Simulation summary

r²SCAN-L predicts that NbCo2Pt (#123) has a net moment of 0.22 μB per atom.
AM05 gives Ba6FeCoC8 (P-1) a net moment of 0.07 μB per atom.